r2SCAN gives a substitutional P impurity at the S site (next to 2 Cd and 2 Hg) in Cd₂HgZnS₄ [No. 115] (site fraction 1/16) (remark: doubtful) a net spin magnetisation per cell of 0.334 μB and a max. atomic spin moment ms of 0.075 μB.
SOGGA11 gives a substitutional Cu impurity at the Mo site in MgMoN₂ [No. 194] (site fraction 1/8) (remark: doubtful: the moment doesn't fit the electron count, so bands are partly filled on this k-mesh) a net spin magnetisation per cell of 1.374 μB and a max. atomic spin moment ms of 0.300 μB.
PBEsol predicts that a neutral Ir-on-Li antisite (site 2 of 2) in Li₃IrO₄ [No. 2] (32-atom supercell) (remark: doubtful) has a net spin magnetisation per cell of 0.293 μB and a max. atomic spin moment ms of 0.661 μB.
LDA predicts that a substitutional P impurity at the O site (site 2 of 2) in Y₃ScO₆ [No. 148] (site fraction 1/24) has a net spin magnetisation per cell of 1 μB and a max. atomic spin moment ms of 0.730 μB.
PBEsol predicts that a substitutional Cu impurity at the W site in scheelite-type BaWO₄ (25% Cu doping) (remark: doubtful: the cells may be in different spin or electronic states, so their differences needn't come from the stated change) has a net spin magnetisation per cell of 1 μB and a max. atomic spin moment ms of 0.277 μB.
AM05 predicts that Ta substituting for Fe (12-fold site) in Fe3Al2Si3 [P-1] (1 in 12) has a net spin magnetisation per cell of 0.999 μB and a max. atomic spin moment ms of 0.435 μB.
PBEsol gives Pd substituting for Mn in Heusler Co2MnGa [Fm-3m] (1 in 8) (remark: doubtful) a net spin magnetisation per cell of 31.29 μB.
r²SCAN+rVV10 gives a neutral Sn-on-Te antisite (next to 1 Ca, 3 Pb and 2 Sn) in CaPb₂SnTe₄ [No. 10] (32-atom supercell) (remark: doubtful: the moment doesn't fit the electron count, so bands are partly filled on this k-mesh) a net spin magnetisation per cell of 1.3 μB and a max. atomic spin moment ms of 0.265 μB.
LDA gives a substitutional Cl impurity at the O site (site 8 of 9) in Al₂O₃ [No. 6] (site fraction 1/18) a net spin magnetisation per cell of 0.927 μB and a max. atomic spin moment ms of 0.089 μB.
PBEsol+D3(BJ) gives a neutral Cl vacancy defect in Na₃InCl₆ [No. 148] (30-atom supercell) a net spin magnetisation per cell of 1 μB and a max. atomic spin moment ms of 0.494 μB.
LMBJ predicts that a substitutional C impurity at the O site in MgLa₂GeO₆ [No. 148] (16.7% C doping) has a net spin magnetisation per cell of 2 μB and a max. atomic spin moment ms of 0.807 μB.
PBEsol gives I substituting for S in Cu2ZnSiS2Se2 [C2] (1 in 8) (remark: doubtful) a net spin magnetisation per cell of 0.333 μB and a max. atomic spin moment ms of 0.068 μB.
r²SCAN+SOC gives a substitutional Ti impurity at the Sr site in tetragonal SrHfO₃ [No. 140] (site fraction 1/8) a net spin magnetisation per cell of 2 μB, a max. atomic spin moment ms of 1.650 μB and a maximum magnitude of the site-projected orbital moment of 0.035 μB.
DD-PBE0 predicts that Mg substituting for Lu in La2YLuO6 [P21/c] (1 in 4) has a net spin magnetisation per cell of 1 μB and a max. atomic spin moment ms of 0.171 μB.
r²SCAN+rVV10 predicts that a substitutional Au impurity at the Si site (site 3 of 3) in moissanite-6H (SiC) (site fraction 1/24) has a net spin magnetisation per cell of 1 μB and a max. atomic spin moment ms of 0.184 μB.
mBEEF gives a substitutional Ta impurity at the Hf site in Zn₂HfO₄ [No. 55] (site fraction 1/4) a net spin magnetisation per cell of 0.938 μB and a max. atomic spin moment ms of 0.684 μB.
r²SCAN+D3(BJ) predicts that Ag substituting for Sn in ilmenite CdSnO3 [R-3] (12.5% Ag) has a net spin magnetisation per cell of 1 μB and a max. atomic spin moment ms of 0.373 μB.
LDA gives a neutral Sr vacancy defect (site 1 of 2) in Sr₂CaSnTe₄ [No. 10] (32-atom supercell) a net spin magnetisation per cell of 0.002 μB and a max. atomic spin moment ms of 0.000 μB.
r²SCAN+D4 gives a neutral In vacancy defect (site 4 of 7) in In₇As₃Sb₄ [No. 8] (42-atom supercell) (remark: doubtful: the moment doesn't fit the electron count, so bands are partly filled on this k-mesh) a net spin magnetisation per cell of 0.753 μB and a max. atomic spin moment ms of 0.105 μB.
r²SCAN+D3(BJ)-ATM gives a substitutional Na impurity at the Ba site (site 3 of 3) in Ba₅Nb₄O₁₅ [No. 164] (site fraction 1/5) a net spin magnetisation per cell of 0.997 μB and a max. atomic spin moment ms of 0.168 μB.
LDA gives a neutral Zr vacancy defect in CuZrI₆ [No. 5] (32-atom supercell) a net spin magnetisation per cell of 1.917 μB and a max. atomic spin moment ms of 0.382 μB.
PBEsol gives a neutral H interstitial in LuPb2SbO6 [C2/m] (30-atom cell) (remark: doubtful: the cell's symmetry or starting geometry may have kept it from a lower structure) a net spin magnetisation per cell of 1 μB and a max. atomic spin moment ms of 0.417 μB.
vdW-DF2 predicts that Sb substituting for Ru in NaBa3Ru2O9 [P63/mmc] (1 in 4) (remark: not the ground state) has a net spin magnetisation per cell of 5.099 μB and a max. atomic spin moment ms of 1.457 μB.
r²SCAN+D3(BJ)-ATM predicts that a neutral Sr vacancy (5-fold site) in Sr2ScO3F [P4/nmm] (28-atom cell) has a net spin magnetisation per cell of 1.995 μB and a max. atomic spin moment ms of 0.289 μB.
PBEsol+SOC gives a neutral K vacancy (4-fold site) in K6Fe2O5 [Cm] (26-atom cell) a net spin magnetisation per cell of 0.998 μB, a max. atomic spin moment ms of 3.269 μB and a maximum magnitude of the site-projected orbital moment of 0.075 μB.
r²SCAN+rVV10 gives Ba substituting for Rb in RbBS3 [P21/c] (1 in 8) a net spin magnetisation per cell of 1 μB and a max. atomic spin moment ms of 0.268 μB.
N12 predicts that a substitutional Ag impurity at the Cd site (site 1 of 3) in Mg₂Cd₃ZnS₆ [No. 156] (site fraction 1/12) (remark: doubtful: the moment doesn't fit the electron count, so bands are partly filled on this k-mesh) has a net spin magnetisation per cell of 0.539 μB and a max. atomic spin moment ms of 0.104 μB.
LDA gives Ba substituting for Ta in ferroelectric LiTaO3 [R3c] (1 in 8) a net spin magnetisation per cell of 3 μB and a max. atomic spin moment ms of 0.365 μB.
r²SCAN+rVV10 predicts that a substitutional Ir impurity at the vanadium site in alpha-Cu₃V₂O₈ [No. 2] (site fraction 1/4) has a net spin magnetisation per cell of 6 μB and a max. atomic spin moment ms of 0.692 μB.
LDA predicts that a substitutional W impurity at the In site in thortveitite-type In₂Si₂O₇ (site fraction 1/6) has a net spin magnetisation per cell of 2.926 μB.
r²SCAN+rVV10 predicts that neutral Cu in an interstitial position in Sr₄PbO₅ [No. 79] (30-atom supercell) has a net spin magnetisation per cell of 1 μB and a max. atomic spin moment ms of 0.110 μB.
LDA gives a neutral Ag vacancy defect (site 1 of 2) in Ag₂PbSnCl₆ [No. 146] (30-atom supercell) (remark: doubtful: the moment doesn't fit the electron count, so bands are partly filled on this k-mesh) a net spin magnetisation per cell of 0.781 μB and a max. atomic spin moment ms of 0.166 μB.